Computed values

Crystal	System	Theory	Remark	Transition level above valence band of In0.5Ga0.5As (0/-1) [eV]
As vacancy near the interface of Al2O3 on an As-terminated In0.5Ga0.5As(001) surface	interface 1 (Al2O3 on the upper As-terminated (001) face of In0.5Ga0.5As), 9.7 Å into In0.5Ga0.5As, bonded to 2 Ga + 2 In	TASK	one site in one model; a metastable level in HSE06; not converged with the cell's size; the same calculation in HSE06 missed its lab check	0.64